With r2SCAN, we obtain for a C-for-O substitution (6-fold site) in BaZrO$_3$ (#140) (x_C = 16.7%) a net μ$_{spin}$ per cell of 2 μ_B.